Calculations on TaVCu6Zn4 (space group I4/mmm) (at 15 GPa) with MACE-MPA-0 (machine-learned potential) (remark: without LO-TO splitting) yield a highest phonon wavenumber at q = 0 (without LO–TO splitting) of 263 1/cm.